Simulation summary

RPBE//r²SCAN+rVV10 run on FeF₃(011̄2) at its fivefold site, reaction Fe(hfac)* + F* + Hhfac(g) → Fe(hfac)2* + HF(g) at a top Fe atom (originally bonded to 5 F), simulation cell with a 1.33 nm² cross-section parallel to the surface (remark: not checked against measurements; a state may be metastable; crowded by its periodic images) finished: reaction energy of the ligand's uptake = 1.79 eV
r²SCAN+rVV10 run on bixbyite-structure Y₂O₃(111) fluorinated to 3.1 F per nm², reaction Y(OCH3)* + F* + CH3OH(g) → Y(OCH3)2* + HF(g) at a top Y atom (originally bonded to 3 O and 3 F), simulation cell with a 1.94 nm² cross-section parallel to the surface (remark: not checked against measurements) finished: reaction energy of the ligand's uptake = 0.57 eV
r²SCAN+rVV10 run on GaN(0001) with 75 % Cl coverage relative to top-layer Ga, reaction Ga* + Cl* + H2O(g) → Ga(OH)* + HCl(g) at a top Ga atom (originally bonded to 3 N and 2 Cl), simulation cell with a 1.05 nm² cross-section parallel to the surface (remark: not checked against measurements; the polar slab has an unscreened field) finished: reaction energy of the ligand's uptake = 0.12 eV
rev-vdW-DF2//r²SCAN+rVV10 run on β-ZrF4(100), reaction Zr(tfac)* + F* + Htfac(g) → Zr(tfac)2* + HF(g) (tfac = trifluoroacetylacetonate) at a top Zr atom (originally bonded to 6 F), 1.54 nm² cell (remark: not checked against measurements; a state may be metastable; crowded by its periodic images) finished: reaction energy of the ligand's uptake = 0.09 eV
RPBE//r²SCAN+rVV10 run on surface-fluorinated monoclinic HfO₂(1̄11) (F coverage: 18.3 atoms/nm²), reaction Hf(C2H5)3* + F* + Zn(C2H5)2(g) → Hf(C2H5)4* + ZnF(C2H5)(g) at a top Hf atom (originally bonded to 6 F; already out on the surface, 6.3 Å from its lattice site), rebuilt surface, 1.31 nm² simulation cell (remark: not checked against measurements; includes a rearrangement of the surface; the surface has many rebuilt forms, and lower ones may exist; the surface is metastable, as it has a lower form) finished: reaction energy of the ligand's uptake = 2.18 eV
RPBE//r²SCAN+rVV10 run on ZrF₄ in the amorphous phase, reaction ZrBr2* + F* + SiBr4(g) → ZrBr3* + SiFBr3(g) at a top Zr atom (originally bonded to 6 F), simulation cell with a 1.39 nm² cross-section parallel to the surface (remark: not checked against measurements; a state may be metastable; one site of one small amorphous model) finished: reaction energy of the ligand's uptake = 0.49 eV
rev-vdW-DF2//r²SCAN+rVV10 run on (111) CaF₂, reaction Ca(C2H5)* + F* + Zn(C2H5)2(g) → Ca(C2H5)2* + ZnF(C2H5)(g) at a top Ca atom (originally bonded to 7 F), simulation cell with a 1.52 nm² cross-section parallel to the surface (remark: not checked against measurements) finished: reaction energy of the ligand's uptake = 2.03 eV
RPBE//r²SCAN+rVV10 run on bare wurtzite ZnO(10-10), reaction Zn(dmae)* + Hdmae(g) → Zn(dmae)2* + H* (on O) (dmae = 2-dimethylaminoethoxide) at a top Zn atom (originally bonded to 3 O), 1.34 nm² cell (remark: not checked against measurements; crowded by its periodic images) finished: reaction energy of the ligand's uptake = -0.60 eV
rev-vdW-DF2//r²SCAN+rVV10 run on SnF4(001), reaction Sn* + F* + Htfac(g) → Sn(tfac)* + HF(g) (tfac = trifluoroacetylacetonate) at a top Sn atom (originally bonded to 6 F), 1.65 nm² cell (remark: not checked against measurements) finished: reaction energy of the ligand's uptake = -0.19 eV
rev-vdW-DF2//r²SCAN+rVV10 run on ScF₃(100) at its fivefold site, reaction Sc(C2H5)* + F* + C2H6(g) → Sc(C2H5)2* + HF(g) at a top Sc atom (originally bonded to 5 F), simulation cell with a 1.62 nm² cross-section parallel to the surface (remark: not checked against measurements; includes a rearrangement of the surface) finished: reaction energy of the ligand's uptake = 2.49 eV
HSE06-D3(BJ)//r²SCAN+rVV10 run on bare (111) facet of Cu₂O, reaction CuCl(py)* + pyridine(g) → CuCl(py)2* (py = pyridine) at a top Cu atom (originally bonded to 1 O), simulation cell with a 1.24 nm² cross-section parallel to the surface (remark: not checked against measurements; another spin state is close in energy; crowded by its periodic images; its electronic state is in doubt) finished: reaction energy of the ligand's uptake = -1.31 eV
ωB97M-V//r²SCAN+rVV10 run on α-AlF₃(011̄2) at the hexacoordinated surface site, reaction Al* + F* + SiCl4(g) → AlCl* + SiFCl3(g) at a top Al atom (originally bonded to 6 F), simulation cell with a 1.92 nm² cross-section parallel to the surface (remark: not checked against measurements) finished: reaction energy of the ligand's uptake = -0.21 eV